According to r2SCAN+rVV10//rev-vdW-DF2, the reaction MoCl4(g) + N2H4(g) → Mo(s) + N2(g) + 4 HCl(g) (remark: this method missed its lab check, putting depositions too far uphill) has a reaction energy (electronic) of 0.77 eV, a ΔG at 200 °C with each gas at 1 bar of -1.47 eV, a ΔG at 300 °C with each gas at 1 bar of -1.84 eV and a ΔG at 400 °C with each gas at 1 bar of -2.22 eV.
According to r2SCAN+rVV10//rev-vdW-DF2, the reaction Ru(PhEt)(chd)(g) + 14 O2(g) → Ru(s) + 14 CO2(g) + 9 H2(g) (PhEt: ethylbenzene, chd: 1,3-cyclohexadiene) (remark: this method missed its lab check, putting depositions too far uphill) has a reaction energy (electronic) of -53.68 eV, a ΔG at 200 °C with each gas at 1 bar of -59.32 eV, a ΔG at 300 °C with each gas at 1 bar of -60.23 eV and a ΔG at 400 °C with each gas at 1 bar of -61.17 eV.